AuCu3-type NdPt3 / r²SCAN / calculated band gap Eg: 0.0 eV
Ta5Nb [Pmmm] / optB88-vdW / calculated band gap Eg: 0.0 eV